Calculated properties

According to r2SCAN, Sr<sub>3</sub>PoO<sub>6</sub> [P2<sub>1</sub>/c] has a bulk modulus K of 102 GPa.

According to r2SCAN+rVV10, rhodium ditelluride (RhTe<sub>2</sub>) [Pnma] has a bulk modulus K of 78 GPa.